{"formula": "H-covered Si(001)-2×1 with unrebonded SB steps", "case": "reaction H* + H* → H2(g) (recombinative desorption) at two neighbouring atoms of a step's edge (Si-H and Si-H), 4.73 nm² cell", "xc": "transition-state theory on rev-vdW-DF2//r²SCAN+rVV10", "remark": "r2SCAN+rVV10 missed its lab check on barriers; a spin crossing wasn't calculated", "base-10 logarithm of the barrier-crossing rate constant in s⁻¹ at 400 °C": -2.2, "base-10 logarithm of the barrier-crossing rate constant in s⁻¹ at 600 °C": 1.5, "base-10 logarithm of the barrier-crossing rate constant in s⁻¹ at 800 °C": 3.8, "base-10 logarithm of the barrier-crossing rate constant in s⁻¹ at 1000 °C": 5.5}